GFN1-xTB (tight binding) predicts that ordered PbSe0.5Te0.5 in Pmc21, orthorhombic ((100)-plane biaxial strain: -1.5%) has a strain energy Es of 2.117 meV per atom and a half-trace of the in-plane stress tensor (compression negative) of -0.801 GPa.
GGA-PBE predicts that Ca8Mn3Rh2 in P4mm, tetragonal has an E_f of 0.26 eV per atom.
GGA-PBE predicts that LiNbWO6 in R3 has a lattice parameter a of 5.252 Å, a c lattice constant of 13.73 Å, a D_calc of 5.765 g/cm³ and an average nearest-neighbour interatomic distance of 1.885 Å.
GGA-PBEsol predicts that HfMoSi in Pnma, orthorhombic ([100], [010] shear strain component = +1.12%) has a calculated VBM–CBM gap of 0.00 eV.
PBEsol0 gives a sheet of ordered Ga2Se0.5S2.5 a calculated VBM–CBM gap of 3.72 eV.
PBE+U predicts that GdNi4P2 in P42/mnm, tetragonal has a lattice parameter a of 7.119 Å and a c lattice constant of 3.621 Å.
DFT-LDA predicts that MoSeTe in P-6m2, hexagonal has an E_f of -0.50 eV per atom.
GGA-PBEsol predicts that GaAlO3 in Cm, monoclinic ((100)-plane biaxial strain: -2.25%) has a strain energy Es of 9.149 meV per atom and a half-trace of the in-plane stress tensor (compression negative) of -6.425 GPa.
GGA-PBE gives tetragonal lead(II) titanate (under uniaxial strain of -0.8% in the [001] direction) a lattice parameter a of 3.848 Å, a c lattice constant of 4.723 Å, a D_calc of 7.198 g/cm³, an average nearest-neighbour interatomic distance of 1.994 Å, a distance from titanium to the closest atom in its first coordination shell of 1.747 Å and a longest center-to-vertex distance in the Ti coordination polyhedron of 1.747 Å. In the lab, unstrained PbTiO3 (macedonite, tetragonal perovskite, P4mm) shows a density of 7.82 g/cm³. In the lab, unstrained PbTiO3 (tetragonal perovskite (E2_1), P4mm) shows a = 3.9, c = 4.14 Å.
GGA-PBE predicts that a sheet of CrTaTe4 has a magnetic moment of 0.44 Bohr magnetons per atom.
GGA-PBE gives RuCoP3 in P-4c2, tetragonal an E_f of -0.10 eV per atom.
GGA-PBEsol predicts that MgZn4O5 in C2/m (-0.5% biaxial strain in the (001) plane) has an atomic volume of 9.6 A^3/atom.
PBE0@PBE predicts that ordered Si0.5Ge0.5 in R-3m, rhombohedral has a calculated VBM–CBM gap of 1.54 eV. When Si0.5Ge0.5 (alloy, amorphous) is measured, the optical gap is 1.43 eV (film, hydrogenated a-Si,Ge:H, about 50 at.% Ge, magnetron sputtered, Tauc plot).
r²SCAN gives CdGeAs2 in Amm2 a DOS within ~0.4 eV of EF of 0.260 states/eV per atom.
RPBE gives Na2In2S3 in C2/m, monoclinic ((010)-plane biaxial strain: +1.6%) a calculated minimum direct energy gap of 1.542 eV.
DFT-LDA predicts that Ga3AlN2As2 in Cmm2 has a DOS within ~0.2 eV of EF of 0.143 states/eV per atom.
r²SCAN predicts that H4MnO2BrCl in Cm, monoclinic (under uniaxial strain of +1.5% in the [010] direction) has a magnetic moment of 0.56 Bohr magnetons per atom.
GGA-PBEsol gives ordered ZnS0.8Se0.2 in R3m, rhombohedral (P = 3 GPa) a directionally averaged hole effective mass (harmonic mean) of 0.391 m_0.
r²SCAN predicts that BaSrRu2O6 in Fm-3m, cubic ((111)-plane biaxial strain: -1.5%) has a DOS within ~0.2 eV of EF of 0.264 states/eV per atom, a spin polarization P close to the Fermi level of -56.43 % and a highest spin magnetic moment among all atomic sites of 1.419 Bohr magnetons.
DFT-LDA predicts that ordered Sn0.2Si0.8C in I-4, tetragonal has an E_f of -0.01 eV per atom.
SevenNet-0 (machine-learned potential) gives NbTi2SnO8 in Imm2, orthorhombic a min. optical phonon freq. at Γ (imag. as negative) of 87.57 cm-1.
r²SCAN predicts that NbTi3O8 in C222, orthorhombic (remark: doubtful: it includes the strain energy of another functional's geometry) has an E_f of -3.23 eV per atom.
r²SCAN predicts that gold diantimonide in Fm-3m, cubic (remark: doubtful) has a DOS within ~0.2 eV of EF of 0.335 states/eV per atom and a Fermi velocity averaged over the Fermi surface of 11.24 10⁵ m/s.
PBEsol+D3(BJ) predicts that Ga4PSb2As in Pm has a calculated minimum direct energy gap of 0.257 eV.
r²SCAN gives Ba2VRuO6 in Fmmm a highest spin magnetic moment among all atomic sites of 1.190 Bohr magnetons.
MACE-MPA-0 (machine-learned potential) gives Sb7As in R3m an atomic volume of 31.2 A^3/atom.
PBE+D3(BJ) predicts that BeIBr in Ima2, orthorhombic (-3.6% biaxial (001) strain at constant perpendicular cell length) has a strain energy Es of 7.826 meV per atom and a half-trace of the in-plane stress tensor (compression negative) of -1.250 GPa.
DFT-LDA predicts that NbHfCN in R3m, rhombohedral has a DOS within ~0.2 eV of EF of 0.322 states/eV per atom and a Fermi velocity averaged over the Fermi surface of 6.829 10⁵ m/s.
GGA-PBEsol predicts that Fe5Ni in Cmmm, orthorhombic (under uniaxial strain of -0.5% in the [100] direction) has a DOS within ~0.2 eV of EF of 1.038 states/eV per atom, a spin polarization P close to the Fermi level of 14.24 %, a highest spin magnetic moment among all atomic sites of 2.343 Bohr magnetons, a strain energy Es of 0.083 meV per atom and a uniaxial stress σ (positive in tension) of -0.640 GPa.
GGA-PBE gives Tb3Mn3Sn8 in Immm, orthorhombic an E_f of -0.18 eV per atom.
r²SCAN+D3(BJ) gives RbAuSe in Cmcm, orthorhombic ([001], [010] shear strain component = +4.5%) a calculated minimum direct energy gap of 2.252 eV.
optB88-vdW predicts that TiWO5 in Pm, monoclinic (remark: doubtful) has a conduction-band effective mass of 0.73 m_0.